* dissociation of adsorbed H2 into 2 adsorbed H on Rh(111) precovered with 1.9 hexafluoroacetylacetonate per nm², 1.57 nm² cell, hfac: hexafluoroacetylacetonate: r²SCAN+rVV10//rev-vdW-DF2 (remark: the same calculation in rev-vdW-DF2 missed its lab check on clean surfaces' barriers; the slab's lower magnetic state isn't used; the clean surface's cell may differ in width) energy of the transition state less that on the clean surface, both relative to the gas 0.03 eV
* the reaction Mo(CH2CHCH2)Cp(CO)2* → Mo(cyclo[CCHCHCHCH])(CH2CHCH2)(CO)2* + H* on Mo(321) precovered with 10.8 H per nm², 1.67 nm² cell: r²SCAN+rVV10//rev-vdW-DF2 (remark: the same calculation in rev-vdW-DF2 missed its lab check on clean surfaces' barriers; the barrier may be too high, as the path starts above the reactants' lowest state; the barrier may be too low, as DFT didn't follow the whole path; the clean surface was searched harder than the layer) energy of the transition state less that on the clean surface, both relative to the gas 2.87 eV
* reaction AlH3(N(CH3)3)* → AlH3* + N(CH3)3* on Al-terminated RuAl(100) precovered with 1.9 dmbd per nm², 1.61 nm² cell, dmbd: 2,3-dimethylbutadiene: optB88-vdW//rev-vdW-DF2 (remark: the same calculation in rev-vdW-DF2 missed its lab check on clean surfaces' barriers; only an estimate, as no saddle converged; the clean surface's cell may differ in width) energy of the transition state less that on the clean surface, both relative to the gas 0.29 eV
* reaction Ni(tmeda)Cl2* → Ni(tmeda)Cl* + Cl* on Al/Ni-terminated NiAl(110) precovered with 7.3 CH3 per nm², 1.64 nm² cell, tmeda: tetramethylethylenediamine: RPBE//rev-vdW-DF2 (remark: only an estimate, as no saddle converged; may be bound too weakly, as this method favours another spin; it binds differently on the clean surface) energy of the transition state less that on the clean surface, both relative to the gas 0.87 eV
* dissociation of adsorbed SiH2I2 into adsorbed SiH2I and adsorbed I on the Si-terminated (011) surface of PtSi (b < a < c setting) precovered with 15.8 Si per nm², cell cross-section 1.58 nm^2: r²SCAN+rVV10//rev-vdW-DF2 (remark: the same calculation in rev-vdW-DF2 missed its lab check on clean surfaces' barriers; the search may have missed a lower arrangement of the layer; it binds differently on the clean surface) energy of the transition state less that on the clean surface, both relative to the gas 0.19 eV
* reaction AlI* → Al* + I* on Al-terminated Al3Ta(110) precovered with 17.2 Al per nm², cell cross-section 1.4 nm^2: rev-vdW-DF2 (remark: this method missed its lab check on clean surfaces' barriers; the surface itself rearranges; the clean surface's value is doubtful) energy of the transition state less that on the clean surface, both relative to the gas 0.22 eV
* reaction Ni(iPr-amd)2* → Ni(CH3CH(CH3)NC(CH2)NCH(CH3)CH3)(iPr-amd)* + H* on Ni/Si-terminated NiSi(111) precovered with 3.9 Cl per nm², 1.54 nm² cell, iPr-amd: N,N'-diisopropylacetamidinate: rev-vdW-DF2 (remark: this method missed its lab check on clean surfaces' barriers; the saddle has no imaginary mode on a rigid slab; the surface itself rearranges; the layer rearranges into a higher form than its reference, and a lower one may exist; the search may have missed a lower arrangement of the layer; the clean surface was searched harder than the layer; it binds differently on the clean surface) energy of the transition state less that on the clean surface, both relative to the gas 1.60 eV
* reaction Ir(MeCp)(chd)* → Ir(cyclo[CH2CHCHCHCHCH])(MeCp)* + H* on Ir(211) precovered with 7.7 O per nm², 1.82 nm² cell, chd: 1,3-cyclohexadiene: r²SCAN+rVV10//rev-vdW-DF2 (remark: the same calculation in rev-vdW-DF2 missed its lab check on clean surfaces' barriers; the barrier may be far too high, as the path may not begin at the reactant's lowest pose; it binds differently on the clean surface; the clean surface's value is doubtful) energy of the transition state less that on the clean surface, both relative to the gas 2.34 eV